At the r2SCAN meta-GGA level, HfVNi₄Si₄ (Cmmm) (in the HfZrNi₄Si₄ lattice) shows a DOS near EF (about ±0.2 eV) of 0.572 states/eV per atom, a DOS spin polarization near EF of -0.51 % and a largest atomic spin magnetic moment of 2.023 μ_B.
At the HSE06 hybrid DFT level, BaBiSe₂F (P4/nmm) shows an effective mass of electrons of 0.15 m_0.
According to r2SCAN meta-GGA, PbCrF₆ (Fm3̄m) has a magnetization M of 0.2 μB/atom.
At the TM level, V₈Al (Immm) shows an atomic volume of 14 A^3/atom.
According to DFT (PBEsol), MnZn₁₂ (Im3̄) (in the MnAl₁₂ lattice) has a reflectivity at 589 nm of 79.84 %, a real refractive index (589 nm) of 2.234, an imaginary part of the refractive index at 589 nm of 5.819, a real refractive index (193 nm) of 0.314 and an imaginary part of the refractive index at 193 nm of 1.646.
At the r2SCAN+rVV10 level, Bi3SbTe6 (R3m) shows an a-axis lattice constant of 4.370 Å, a cell length c of 62.73 Å, a density of 7.273 g/cc and a mean NN distance of 3.085 Å.
At the DFT (PBEsol) level, AgBGe₄N₄ (P4̄3m) (remark: without LO-TO splitting) shows an ω_max(Γ) of 1040 cm^-1.
At the GFN1-xTB (tight binding) level, ordered AlP₀.₅As₀.₅ (R3̄m) shows a bulk modulus K of 54 GPa.
At the r2SCAN meta-GGA level, ordered In₀.₂₅Al₀.₇₅Sb₀.₂₅As₀.₇₅ (P3m1) shows an E_form of -0.4 eV per atom.
According to r2SCAN meta-GGA, β-silver gallium oxide ((100)-plane biaxial strain: +1%, cell clamped out of plane) has a median optical transition energy of 6.569 eV, a strain energy of 2.075 meV per atom and a mean in-plane stress σ∥ (positive = tensile) of 2.705 GPa.
At the DFT (PBEsol) level, ZrMnPt2 (P4/mmm) shows a bulk modulus K of 209 GPa.
According to r2SCAN+rVV10, Au4MnTe4 (I-42m) has an E_form of -0.1 eV per atom.
According to r2SCAN meta-GGA, ZnGa₂S₂TeSe (P1) has a directionally averaged hole effective mass (harmonic mean) of 0.392 m_0 and a median optical transition energy of 5.540 eV.
At the r2SCAN meta-GGA level, InGa6N7 (R3m) (-1% uniaxial strain along [1-100]) shows an atomic volume of 12 A^3/atom.
According to r2SCAN+rVV10, IrTe₆Br₃ (R3̄c) has an atomic volume of 31 A^3/atom.
At the DFT-LDA level, HfNbGe₂ (P6̄m2) (under an applied pressure of 5 GPa) shows a reflectivity at 589 nm of 43.65 %, a real refractive index (589 nm) of 3.380, an imaginary part of the refractive index at 589 nm of 2.192, a real refractive index (193 nm) of 1.790 and an imaginary part of the refractive index at 193 nm of 1.952.